Calculated properties

| compound | space group | theory | result | measured |
|---|---|---|---|---|
| O3 Pb1 Ti1 | P21/m, No. 11 | HSE06+D3 | density 7.340 g/cm³; mean distance to the nearest neighbour 1.978 Å; lattice constant a 6.882 Å; lattice constant b 3.098 Å; lattice constant c 7.119 Å; β of the conventional cell 115.4 ° | O3 Pb1 Ti1 (macedonite, tetragonal, P4mm): density = 7.82 g/cm³ (natural mineral) |
| LaY3Sb3Bi | Immm | DFT (r2SCAN) | density 6.408 g/cm³; mean distance to the nearest neighbour 3.126 Å; lattice constant a 6.335 Å; lattice constant b 6.342 Å; lattice constant c 12.64 Å; mean distance from La to its 6 nearest neighbours 3.187 Å | - |
| Fe1 Mn2 Ni4 Pt1 | Amm2, No. 38 | DFT (PBEsol) | density 10.52 g/cm³; mean distance to the nearest neighbour 2.496 Å; lattice constant a 4.168 Å; lattice constant b 5.156 Å; lattice constant c 8.745 Å; mean distance from Ni to its 12 nearest neighbours 2.549 Å | - |
| AgPd4Sn | F-43m | DFT (r2SCAN) | density 10.47 g/cm³; mean distance to the nearest neighbour 2.786 Å; lattice constant a 7.452 Å; mean distance from Pd to its 6 nearest neighbours 2.635 Å | - |
| TlIn2WO3F3 | R3 | DFT (r2SCAN) | density 6.750 g/cm³; mean distance to the nearest neighbour 2.153 Å; lattice constant a 6.662 Å; lattice constant c 13.88 Å; mean distance from Tl to its 6 nearest neighbours 2.815 Å; mean distance from In to its 6 nearest neighbours 2.767 Å | - |
| Mg3BeGe4P8 | C2 | hybrid DFT (HSE06) | density 3.091 g/cm³; mean distance to the nearest neighbour 2.328 Å; lattice constant a 7.873 Å; lattice constant b 10.72 Å; lattice constant c 7.894 Å; β of the conventional cell 90.10 ° | - |
| Ag1 As1 Cu2 S4 | Pmn21, No. 31 | hybrid DFT (HSE06) | density 4.599 g/cm³; mean distance to the nearest neighbour 2.264 Å; lattice constant a 7.793 Å; lattice constant b 6.454 Å; lattice constant c 6.290 Å; mean distance from As to its 4 nearest neighbours 2.196 Å | - |
| N2 Ta2 Ti1 Zr5 | I4/mmm, No. 139 | DFT (r2SCAN) | density 8.476 g/cm³; mean distance to the nearest neighbour 2.367 Å; lattice constant a 6.399 Å; lattice constant c 8.554 Å; mean distance from Ti to its 2 nearest neighbours 2.053 Å; mean distance from Zr to its 2 nearest neighbours 2.256 Å | - |
| Hf1 Se6 Ta1 Zr1 | Cm, No. 8 | r²SCAN+D3(BJ) | density 7.081 g/cm³; mean distance to the nearest neighbour 2.625 Å; lattice constant a 13.97 Å; lattice constant b 3.659 Å; lattice constant c 8.882 Å; β of the conventional cell 107.2 ° | - |
| Cu2 Hf5 Pt2 Zr3 | Cm, No. 8 | DFT (r2SCAN) | density 12.13 g/cm³; mean distance to the nearest neighbour 2.837 Å; lattice constant a 9.115 Å; lattice constant b 9.125 Å; lattice constant c 5.994 Å; β of the conventional cell 112.4 ° | - |
| B1 Mo1 W1 | P4/mbm, No. 127 | DFT (r2SCAN) | density 13.18 g/cm³; mean distance to the nearest neighbour 2.368 Å; lattice constant a 5.546 Å; lattice constant c 4.761 Å; mean distance from Mo to its 15 nearest neighbours 2.760 Å | - |
| Cs3 F2 H4 K3 | C2, No. 5 | hybrid DFT (HSE06) | density 2.927 g/cm³; mean distance to the nearest neighbour 2.805 Å; lattice constant a 7.322 Å; lattice constant b 12.69 Å; lattice constant c 7.291 Å; β of the conventional cell 110.8 ° | - |
| Ag2 Au1 Rb1 Se2 | C2/m, No. 12 | hybrid DFT (HSE06) | density 5.499 g/cm³; mean distance to the nearest neighbour 2.683 Å; lattice constant a 10.53 Å; lattice constant b 5.949 Å; lattice constant c 6.328 Å; β of the conventional cell 91.33 ° | - |
| Bi1 Cd1 Sb1 Sr2 | Cmc21, No. 36 | hybrid DFT (HSE06) | density 5.919 g/cm³; mean distance to the nearest neighbour 3.114 Å; lattice constant a 4.835 Å; lattice constant b 18.28 Å; lattice constant c 7.851 Å; mean distance from Sb to its 2 nearest neighbours 3.023 Å | - |
| Cs2KCr3Te6 | C2/m | DFT (r2SCAN) | density 5.293 g/cm³; mean distance to the nearest neighbour 3.016 Å; lattice constant a 7.266 Å; lattice constant b 12.58 Å; lattice constant c 8.758 Å; β of the conventional cell 106.1 ° | - |
| AlGaSbAs | Cmmm | hybrid DFT (HSE06) | density 4.453 g/cm³; mean distance to the nearest neighbour 2.519 Å; lattice constant a 10.02 Å; lattice constant b 10.41 Å; lattice constant c 4.193 Å; mean distance from Al to its 4 nearest neighbours 2.554 Å | - |
| Cd2 Cs1 Rb3 Sn2 Te8 | P222, No. 16 | hybrid DFT (HSE06) | density 5.034 g/cm³; mean distance to the nearest neighbour 3.032 Å; lattice constant a 7.516 Å; lattice constant b 9.049 Å; lattice constant c 9.081 Å; mean distance from Rb to its 10 nearest neighbours 3.842 Å | - |
| In3 Mg1 Pr1 Pt1 | Pmma, No. 51 | DFT (PBEsol) | density 8.799 g/cm³; mean distance to the nearest neighbour 2.784 Å; lattice constant a 8.281 Å; lattice constant b 4.314 Å; lattice constant c 7.446 Å; mean distance from Pr to its 13 nearest neighbours 3.398 Å | - |
| Al4 As2 Ga1 N3 | P1, No. 1 | hybrid DFT (HSE06) | density 4.241 g/cm³; mean distance to the nearest neighbour 2.020 Å; lattice constant a 4.890 Å; lattice constant b 5.906 Å; lattice constant c 5.997 Å; mean distance from Ga to its 2 nearest neighbours 2.031 Å | - |
| F2 Fr2 H2 Ni1 | Fmmm, No. 69 | hybrid DFT (HSE06) | density 5.122 g/cm³; mean distance to the nearest neighbour 2.084 Å; lattice constant a 8.292 Å; lattice constant b 8.993 Å; lattice constant c 9.473 Å; mean distance from H to its nearest neighbour 1.564 Å | - |
| Cd1 Mg3 S4 | P-43m, No. 215 | hybrid DFT (HSE06) | density 2.787 g/cm³; mean distance to the nearest neighbour 2.465 Å; lattice constant a 5.717 Å; mean distance from Cd to its 4 nearest neighbours 2.541 Å; mean distance from Mg to its 4 nearest neighbours 2.454 Å | - |
| IrRu3O8 | R-3 | DFT (r2SCAN) | density 9.033 g/cm³; mean distance to the nearest neighbour 1.981 Å; lattice constant a 6.871 Å; lattice constant c 8.409 Å; mean distance from Ru to its 6 nearest neighbours 1.984 Å; mean distance from Ir to its 6 nearest neighbours 2.002 Å | - |
| Al2 Ga3 In1 Se3 Te3 | Cm, No. 8 | r²SCAN+D3(BJ) | density 4.794 g/cm³; mean distance to the nearest neighbour 2.511 Å; lattice constant a 17.29 Å; lattice constant b 3.954 Å; lattice constant c 10.44 Å; β of the conventional cell 104.4 ° | - |
| Ag6 Cs1 Rb1 Te4 | C2/m, No. 12 | hybrid DFT (HSE06) | density 4.779 g/cm³; mean distance to the nearest neighbour 2.873 Å; lattice constant a 18.04 Å; lattice constant b 6.153 Å; lattice constant c 10.66 Å; β of the conventional cell 126.1 ° | - |